interstitial B at the Σ7 (321)[-111] symmetric tilt grain boundary in CsCl-type NiAl, one segregated atom for every 0.92 nm² of boundary / DFT (r2SCAN) (remark: not checked against measurements) / segregation energy at the most stable site, relative to an interstitial site in bulk NiAl (negative = favourable): -2.81 eV